When a wurtzite AlN(0001) capacitor with shorted CoAl(110) electrodes (8 cation planes thick, CsCl-type CoAl strained to fit the film, abrupt single-domain model, polarized from bottom to top, with one N vacancy in the outermost layer at the bottom interface, one per 42 Å², neutral cell) is calculated with RPBE on r2SCAN+rVV10 geometries (remark: not checked against measurements), the vacancy formation energy (relative to N2 at 0 K, uncorrected) is 2.28 eV.
We ran PBEsol on r2SCAN+rVV10 geometries on a wurtzite AlN(0001) capacitor with shorted WSi2(110) electrodes (8 cation planes thick, tetragonal WSi2 strained to fit the film, abrupt single-domain model, polarized from bottom to top, with one N vacancy in the outermost layer at the top interface, one per 75 Å², neutral cell) (remark: not checked against measurements; an electrode reconstructed) and found that its vacancy formation energy (relative to N2 at 0 K, uncorrected) is 3.12 eV.